crystal, space group, measured, functional, remark, result
Zr2ZnGe, P21/m, -, r2SCAN meta-GGA, -, "electrons per atom (filled shells, Zr 4d) 3.2; band centre from the Fermi level (filled shells, Zr 4d) -1.59 eV; electrons per atom (filled shells, Zn 3d) 9.9; band centre from the Fermi level (filled shells, Zn 3d) -7.24 eV; electrons per atom (filled shells, Ge 4s) 1.4; band centre from the Fermi level (filled shells, Ge 4s) -8.98 eV"
K4CaUSi4O14, P-4n2, -, r2SCAN meta-GGA, -, nearest neighbours (Si–O) 1.58 Å; nearest neighbours (U–O) 1.84 Å; nearest neighbours (Ca–O) 2.32 Å; nearest neighbours (K–O) 2.72 Å
FePt2Cu, Pmmm, -, r2SCAN meta-GGA, "metallic, and in good metals electrons carry most of the heat", bulk over shear modulus 2.76; longitudinal sound speed 4.59 km/s; transverse sound speed 2.27 km/s; mean sound speed 2.55 km/s; Debye temperature 317 K; minimum lattice thermal conductivity 0.89 W/(m K)
Pt3Zn2Al, Cmmm, -, r2SCAN meta-GGA, -, colour CIELAB (L*) 77; colour CIELAB (a*) 4; colour CIELAB (b*) 8; colour CIELAB (C*) 9
VGaAl, I4/mmm, -, r2SCAN meta-GGA, -, mean interband ε2 from 800 to 2500 nm 29
Au2O(TeO3)2, Pba2, -, r2SCAN+rVV10, -, volume 15 Å³ per atom
L10 FePt, P4/mmm, "FePt (L1_0, P4/mmm): Debye temperature = 340 K (correlated Debye model)", r2SCAN meta-GGA, "metallic, and in good metals electrons carry most of the heat", electronic thermal conductivity by Wiedemann Franz at 300 K (PBEsol) 190 W/(m K); bulk over shear modulus 2.46; longitudinal sound speed 4.74 km/s; transverse sound speed 2.43 km/s; mean sound speed 2.72 km/s; Debye temperature 337 K; minimum lattice thermal conductivity 0.92 W/(m K)
Pd5B, Cm, -, r2SCAN meta-GGA, -, interband ε2 (3 eV) 10; interband ε2 (5 eV) 5.3